Calculated properties

| Formula | Symmetry | Case | Method | Remark | Result |
|---|---|---|---|---|---|
| α-Al2O3 | R-3c | C on O's site next to Si on Al's site, charge +2, C1 symmetry | RPBE at r2SCAN's lattice | - | length of the C–O bond at the defect center in a supercell of 80 lattice sites with single-k-point sampling 1.574 Å; Si–O separation averaged over 3 neighbours of the defect's silicon atom (80-site supercell, single-k-point sampling) 1.789 Å |
| indium gallium zinc oxide | P2/m | Ga-site Au (AuGa), Ga and Zn ordered in rows, charge -1, spin 1/2, about Cs symmetry, nucleus: O with 1 Au at 2.07 Å and 3 In at 2.17 to 2.21 Å, 2.07 Å from the atom with the most spin | DD-PBE0 on HSE06 geometries | - | isotropic hyperfine interaction with the oxygen-17 nucleus -41.3 MHz; axial component of the ¹⁷O hyperfine tensor, (A∥ − A_iso)/2 -12.7 MHz; ¹⁷O quadrupolar coupling constant CQ -3.20 MHz; Voronoi spin population of the atom 0.078 electrons |
| the reaction Si3H8* → SiH3SiH2* + SiH3* on Si-terminated tetragonal WSi2(112) precovered with 14.5 F per nm² | - | 1.24 nm² cell | harmonic transition-state theory on optB88-vdW//rev-vdW-DF2 | the same calculation in rev-vdW-DF2 missed its lab check on clean surfaces' barriers; the layer has a lower arrangement that the search missed; the surface itself rearranges; counts from the reactant's rearranged layer; may include a further rebuilding of the surface; a lower path may have been missed; only an estimate, as no saddle converged | log₁₀ of the reaction probability per gas-surface collision at 300 °C, without blocking by the layer -24.4 |
| low-cristobalite SiO2(101) (single-silanol coverage: 4.9 nm⁻²) | - | band of the rock of CH3 bonded to C (the highest in wavenumber of 3 such; 4 modes per cell) at the reacting site after the step O-H* + Mo(NtBu)2(NMe2)2 → O-Mo(NtBu)2(NMe2)* + HNMe2, 1.6 nm² per periodic cell | rev-vdW-DF2 | such values missed their lab check in r2SCAN+rVV10; the product may have lower forms | intensity-weighted ⟨ν̃_harm⟩ 1009 cm⁻¹ |